Formula & Space group & Case & Theory & Remark & Result \\
\hline
single Cr atom on free-standing graphene with an N-doped divacancy (4 rim C atoms replaced by N) & - & as adsorbed, periodic sheet model with 70 atoms & r2SCAN+rVV10 & - & work function (on the atom's side) 4.12 eV \\
unsupported 5-cation-layer HfO2 (111) slab cleaved from the centrosymmetric orthorhombic Pbcn phase & - & planes indexed in a 4.9 × 5.7 × 5.2 Å lattice, strained by +3% along both in-plane axes, bare surfaces & r2SCAN+rVV10 & not checked against measurements & in-plane stress along the cell's 7.36 Å edge (of the equally strained bulk crystal, positive if tensile) 10.88 GPa; in-plane stress perpendicular to the cell's 7.36 Å edge (of the equally strained bulk crystal, positive if tensile) 9.23 GPa; in-plane shear stress magnitude along the cell's 7.36 Å edge (of the equally strained bulk crystal) 0.82 GPa; surface stress along the cell's 7.36 Å edge (positive if tensile) 0.74 N/m; surface stress perpendicular to the cell's 7.36 Å edge (positive if tensile) 0.80 N/m; magnitude of the shear surface stress along the cell's 7.36 Å edge 0.71 N/m \\
aqueous cleavage of the Si-O bond of Si(OSi(OH)3)2F-OSi(OH)3 (a cluster model of SiO2) by OH⁻ & - & associative pathway, 3 additional explicit waters, etchant concentration 1 mol/L & r2SCAN-D4/SMD//B3LYP-D4 & this method missed its lab check & Gibbs energy of the reactant complex relative to the separated reactants (25 °C) -62.1 kJ/mol; Gibbs energy of the first transition state relative to the separated reactants (Si-O forms and H transfer, 25 °C) -4.1 kJ/mol; Gibbs energy of the intermediate relative to the separated reactants (adduct, 25 °C) -39.5 kJ/mol; Gibbs energy of the second transition state relative to the separated reactants (Si-O breaks, 25 °C) -15.7 kJ/mol; Gibbs energy of the product complex relative to the separated reactants (25 °C) -55.3 kJ/mol \\
heavily doped InGaZnO4 (R3m) in which 1.4×10²¹ zirconium atoms per cm³ replace 11.1% of the indium atoms & - & layered Ga/Zn ordering, periodically repeated neutral impurities, r2SCAN lattice of the pure host crystal, spin-orbit coupling not included & r2SCAN & not checked against measurements & Fermi level above the conduction band edge 1.278 eV \\
reaction CCHO* + O* → CCO* + OH* on the Mo(321) surface & - & - & rev-vdW-DF2 & this method missed its lab check & activation barrier from the separately adsorbed reactants 1.60 eV \\
gaseous GaMe2(CF3) & - & name: dimethyl(trifluoromethyl)gallium & PBE0-D3(BJ)//ωB97X-D3(BJ) & not checked against measurements & adiabatic ionization energy 8.80 eV; adiabatic electron affinity 0.59 eV; anion vertical detachment energy 1.55 eV \\
B adsorbed on free-standing single-layer 2H-WS2 & - & - & HSE06 & the same atoms are lower as another defect; such sites, shapes and spins missed their lab check & height of the B atom above the sheet's outer atomic plane (charge +1) 0.46 Å; Bader charge of the B atom (charge +1) 1.07 e; net spin moment (charge 0) 1 μB; distance from the B atom to its nearest neighbour, S (charge 0) 1.84 Å; height of the B atom above the sheet's outer atomic plane (charge 0) 0.04 Å; Bader charge of the B atom (charge 0) 1.09 e \\
gas-phase ion-pair formation e⁻ + isoprene → CH3CCH2⁺ + C2H3⁻ + e⁻ & - & parent molecule: 2-methyl-1,3-butadiene & ωB97M-V//ωB97X-D3(BJ) & not checked against measurements & thermochemical threshold energy at 0 K 11.42 eV \\
zinc blende SiGe & F-43m & Mg interstitial migration, an ordered alloy, path: the lowest for long-range travel, charge +2 & HSE06 & not checked against measurements & lowest principal value of the saddle's elastic dipole less the ground state's orientation average (positive if it expands the crystal) -1.5 eV; middle principal value of the saddle's elastic dipole less the ground state's orientation average (positive if it expands the crystal) 4.8 eV; highest principal value of the saddle's elastic dipole less the ground state's orientation average (positive if it expands the crystal) 4.8 eV \\
MoSi2 & I4/mmm & C11b structure, in tension along [100], other stresses relaxed & RPBE & not checked against measurements; in r2SCAN an instability sets in before the peak & engineering tensile strain at the peak stress 15 % \\
a-InGaZnO4 model prepared by cooling at 270 K/ps & - & In atom (with a share of the trapped electrons; neighbours O at 2.17, 2.22, 2.28 and 2.42 Å; nearest metal Zn at 2.64 Å; 1.41 Å from the defect) at an O vacancy (charge 0; the missing O was bonded to 2 In and 2 Zn; nearest metals In at 1.4 Å, Zn at 2.0 Å, Zn at 2.0 Å, Zn at 3.3 Å and Ga at 3.3 Å) & LAK ΔSCF on r2SCAN geometries & not checked against measurements; a learned potential made the glass; the structure isn't a minimum in HSE06; includes a lasting rearrangement of the glass & core-level In 3d binding-energy shift (relative to its element's mean in the defect-free film) -0.21 eV \\
F–Si(100)(2×1) with one Si–F bond per dimer atom & - & surface Si atom (bonded to F and 2 Si, and to F of the adsorbate; 1.4 Å below the adsorbate-free surface's top heavy atom; one of 2 alike) beside reacted XeF2 (split into Xe (with no bond to the surface) and 2 × F (on Si)), θ = 0.85 nm⁻² & r2SCAN on r2SCAN+rVV10 geometries & other products may be lower & Bader charge of Si (ground state) 1.48 e; Bader charge of Si (with the core hole, counting its charge) 0.92 e \\
ceria (CeO2) & Fm-3m & interstitial Ta, in the growth that favours it most, with chemical potentials relative to the elements of -3.22 eV for Ta & r2SCAN with HSE06 band edges & a lower state may be missing; not checked against measurements & formation energy with Fermi level at valence band top (charge +3) -4.58 eV \\
gas-phase ion-pair formation e⁻ + SnH(vinyl) → SnH⁺ + C2H3⁻ + e⁻ & - & - & r2SCAN-D4//ωB97X-D3(BJ) & not checked against measurements & thermochemical threshold energy at 0 K 9.53 eV \\
amorphous In-Ga oxide (In:Ga = 1:5) & - & In atom (neighbours O at 2.08, 2.10, 2.11, 2.23, 2.24 and 2.33 Å; nearest metal Ga at 2.96 Å; 3.99 Å from the defect) at an O vacancy holding one H (charge 0; as H on metal; the missing O was bonded to 3 Ga; nearest metals Ga at 1.6 Å, Ga at 1.9 Å, Ga at 2.3 Å, Ga at 3.4 Å and Ga at 3.6 Å) & HSE06 on r2SCAN geometries & a learned potential made the glass; this form is never the stable one in HSE06 & net s spin on the atom (in its PAW sphere) 0.001 electrons; net p spin on the atom (in its PAW sphere) 0.000 electrons; net d spin on the atom (in its PAW sphere) 0.000 electrons \\
amorphous Si3N4 film surface with NH2 and NH site densities of 4.3 and 4.3 nm⁻², respectively & - & reaction [C7H5O2]* + Ru(tmm)(CO)3 → [C7H5O2]Ru(tmm)(CO)2* + CO (Ru(tmm)(CO)3 = tricarbonyl(trimethylenemethane)ruthenium) at a full inhibitor layer of benzoic acid (bound by PhCOOH + NH2* → C7H5O2* + NH3; 4.3 per nm²), 1.16 nm² supercell, gas pressure 10 Pa & transition-state theory on rev-vdW-DF2//r2SCAN+rVV10 & not checked against measurements; from a constrained structure, not a true saddle; its edge-sharing tetrahedra may be unusually reactive; one patch of a glass that a learned potential made; the slab has a lower form; with estimated vibrations & log10 of the rate constant of the reaction from the adsorbed state in s⁻¹ (250 °C) -40.3 \\
the gas-phase dissociative electron attachment e⁻ + TiF(NH2) → TiF⁻ + NH2 & - & - & ωB97M-V//ωB97X-D3(BJ) & not checked against measurements & thermochemical threshold energy at 0 K 3.03 eV \\
Ru (hcp) bicrystal with a (10-17) symmetric tilt boundary, rotation axis [1-210] & - & - & RPBE & the same calculation in r2SCAN missed its lab check & grain boundary energy 1.585 J/m² \\
Rh2Si & Pnma & (010) top surface, current along [100], single crystal with fully diffuse surfaces & r2SCAN + a Boltzmann size-effect model & not checked against measurements; its bulk resistivity comes from a calculation that missed its lab check & square-wire resistivity at 295 K (5 nm wide) 91.1 μΩ cm; square-wire resistivity at 295 K (10 nm wide) 75.2 μΩ cm; square-wire resistivity at 295 K (20 nm wide) 67.4 μΩ cm \\
O vacancy with 2 added H atoms near the amorphous HfO2/amorphous In2O3 interface & - & 2.0 angstroms inside the HfO2 (amorphous) from interface 1 & HSE06 & one site in one model; the passivant doesn't stay bonded at the defect & net spin moment (charge state +4) 0.00 μB \\
Ti(HCl)NCl2* dissociation into TiNCl2* and HCl* on the N/Ti-terminated TiN(100) surface & - & - & r2SCAN+rVV10//rev-vdW-DF2 & the same calculation in rev-vdW-DF2 missed its lab check; a bond is so stretched that an adsorbate may be little more than its pieces; freeing the products takes more than this barrier; a reactant or product has no intact minimum & activation barrier from the adsorbed reactant 0.09 eV \\
an isolated pair of neutral V and Zr atoms & - & lowest electronic state found, spin-unrestricted & scalar-relativistic Hartree-Fock & unlike r2SCAN's & net number of unpaired spins (2 Å apart) 1 \\
gaseous HfHCl & - & name: chlorohydridohafnium & ωB97X-D3(BJ) & - & zero-point energy 0.148 eV \\
interstitial N2 in a-InGaZnO with In:Ga:Zn = 5:1:6 & - & at a site beside a void where it rests at charge 0 as an N2 molecule, with N bonded to Zn at 2.42 Å, and N bonded to Zn at 2.36 Å, Fermi level at the conduction band minimum, against N2 gas & HISS & a learned potential made the glass; not checked against measurements; without dispersion; one site in one model; includes a lasting rearrangement of the glass & formation energy (charge 0) 1.80 eV \\
thermal AB-cycle ALD of Al3Ta (A = Ta(CH3O)5, B = Al(C2H5)3) on Al-terminated Al3Ta(110) & - & doses: 10 Pa for 2 s then 100 Pa for 10 s, with 5 s purges & a mean-field microkinetic model on RPBE//rev-vdW-DF2 (worse than guessing on published processes) & this model missed its lab check; the model has no sink for the precursor's carbon, so any that stays limits growth; saturation is unsure, as dense layers rebuild the surface; no growth of Al3Ta, with solid Al2O3 favoured; that may be false, as this functional puts deposition too far uphill; the co-reactant alone keeps depositing its own metal; not yet steady & net Al growth per cycle (300 °C) 0.28 atoms/nm²; net Ta growth per cycle (300 °C) 0.00 atoms/nm² \\
PO_ads → O_ads + P_ads on θ-CuAl2(001), Al-terminated & - & - & rev-vdW-DF2 & not checked against measurements & reaction energy (each species adsorbed separately) -1.72 eV \\
Ruddlesden-Popper phase Sr3Hf2O7 & - & stress-free, space group Cmc21, the ideal Ruddlesden-Popper cell's axes a ≤ b, single domain at 0 K and fixed strain & PBEsol & not checked against measurements & static permittivity along a 28.6; static permittivity along b 28.6; static permittivity along c 17.7 \\
gaseous H2CS & - & name: thioformaldehyde & CCSD(T)//ωB97X-D3(BJ) & - & vertical ionization energy 9.36 eV; adiabatic ionization energy 9.33 eV \\
Si-O hydrolysis of Si(NHSiH3)2(OH)-OSiH3 (SiON cluster model) by H2O(l) & - & pure water, 3 explicit water molecules added, via the associative pathway & B3LYP-D4/C-PCM & this method missed its lab check & Gibbs energy rise at 25 °C (between the two points that set ωB97M-V's barrier) 93.0 kJ/mol \\
gas-phase dissociation CF3CF=CH2 → CF3 + CH2=CF & - & parent molecule: 2,3,3,3-tetrafluoropropene & r2SCAN-D4//ωB97X-D3(BJ) & not checked against measurements & bond dissociation energy at 0 K 4.22 eV \\
clean cobalt (0001) surface & - & reaction [C5H14NSi]* + HfCl4 → Cl* + [C5H14NSi]HfCl3* at a full inhibitor layer of (dimethylamino)trimethylsilane (bound by SiMe3(NMe2) → SiC5H14N* + ½ H2; 2.0 per nm²), 1.47 nm² supercell, gas pressure 10 Pa & transition-state theory on r2SCAN+rVV10 & not checked against measurements; from a constrained structure, not a true saddle; the rate leaves out the wait in a deeper state, so may be far too fast; the top may be a constrained point on the way into the layer; with estimated vibrations & log10 of the net rate per site in s⁻¹, ignoring competing reactions (150 °C) 4.1; log10 of the net rate per site in s⁻¹, ignoring competing reactions (250 °C) 3.7; log10 of the net rate per site in s⁻¹, ignoring competing reactions (350 °C) 2.9 \\
GaN & - & vacancy–F complex (v_{Ga}–F_{N}), spin state with total moment 1 μB for defect charge 0 and 0 μB for defect charge -1 & HSE06 & such values missed their lab check & relaxation energy (charge 0, from the geometry of charge -1) 0.54 eV; Huang Rhys factor (charge 0, from the geometry of charge -1) 13; effective phonon energy (charge 0, along the 0/-1 configuration coordinate) 36 meV; relaxation energy (charge -1, from the geometry of charge 0) 0.66 eV; Huang Rhys factor (charge -1, from the geometry of charge 0) 15; effective phonon energy (charge -1, along the 0/-1 configuration coordinate) 39 meV \\